| formula | space group | functional | remark | result |
|---|---|---|---|---|
| triclinic V3W(PO4)6 | P1 | r²SCAN+U | - | E_f -2.43 eV atom⁻¹ |
| rhombohedral TlAg2GaF6 | R-3 | r²SCAN | - | nearest-neighbour bond length d(Ga–F) 1.90 Å; nearest-neighbour bond length d(Ag–F) 2.34 Å; nearest-neighbour bond length d(Tl–F) 2.71 Å |
| rhombohedral NaIF6 | R-3 | HSE06 | - | calculated VBM–CBM gap 5.44 eV |
| cubic AuSnTe | P2_13 | r²SCAN+rVV10 | - | average volume per atom 25.8 Å^3/atom |
| Sc4MgPt5 | P4/mmm | r²SCAN | - | shear modulus of elasticity 43.6 GPa; Young modulus 119 GPa; Poisson's ratio 0.36; crystallographic density D_x 11.3 g/cc; bulk modulus B 145 GPa; universal elastic anisotropy index 0.77 |
| tetragonal Ca2RhPt3Ge4 | P-4m2 | r²SCAN | - | ε_2 at 3 eV excluding the intraband (Drude) term 7.7; ε_2 at 5 eV excluding the intraband (Drude) term 6.2 |
| tetragonal LaFe2GeSi | I4mm | r²SCAN | - | principal EFG component V_zz at the La site -2.71 ×10²¹ V/m²; lanthanum electric field gradient (EFG) asymmetry parameter 0.00; La quadrupolar coupling constant C_Q (absolute value) 13.5 MHz; highest La NQR frequency 2.90 MHz; principal EFG component V_zz at the Fe site -1.81 ×10²¹ V/m²; iron electric field gradient (EFG) asymmetry parameter 0.82 |
| trigonal Rb3CdMn2Cl9 | P-3m1 | r²SCAN+U+rVV10 | - | E_f -1.87 eV atom⁻¹ |
| Sc2MgSn3 | C2/c | r²SCAN | metallic, and in good metals electrons carry most of the heat | Pugh's ductility index (B/G) 2.15; speed of sound (longitudinal) 4.35 km s⁻¹; shear wave velocity 2.33 km s⁻¹; mean sound velocity v_m 2.61 km s⁻¹; characteristic Debye temperature Θ 273 K; minimum lattice thermal conductivity 0.62 W m-1 K-1 |
| CaPd6Al4 | P-6m2 | r²SCAN | - | number of 4d electrons per palladium atom in filled states 9.4; mean energy of the filled palladium 4d states measured from the Fermi level -3.58 eV; number of 3p electrons per aluminum atom in filled states 2.1; mean energy of the filled aluminum 3p states measured from the Fermi level -3.54 eV |
| cubic Rb3Hg4F12 | Im-3 | r²SCAN | - | density of states at the Fermi energy 0.27 per eV per atom |
| monoclinic Cu2Zn6Al | C2/m | r²SCAN | - | average volume per atom 13.6 Å^3/atom |